Computed values

ligand redistribution In(CH₃)₃(g) + SiH(CH₃)₃(g) → InH(CH₃)₂(g) + Si(CH₃)₄(g) / transition-state theory with Eckart tunneling on ωB97M-V//ωB97X-D3(BJ) (remark: not checked against measurements) / log10 k_HPL at 100 °C (k in cm³/molecule/s): -34.6 / log10 k_HPL at 200 °C (k in cm³/molecule/s): -30.6 / log10 k_HPL at 300 °C (k in cm³/molecule/s): -28.0 / log10 k_HPL at 400 °C (k in cm³/molecule/s): -26.1
the gas-phase oxidative addition Ir(hfac)(CO)2 + H2 → IrH2(hfac)(CO)2, hfac: hexafluoroacetylacetonate / transition-state theory with Eckart tunneling on ωB97M-V//ωB97X-D3(BJ) (remark: this method missed its lab check on rates; may be far slower at low pressure) / log10 k_HPL at 100 °C (k in cm³/molecule/s): -23.9 / log10 k_HPL at 200 °C (k in cm³/molecule/s): -21.3 / log10 k_HPL at 300 °C (k in cm³/molecule/s): -19.6 / log10 k_HPL at 400 °C (k in cm³/molecule/s): -18.4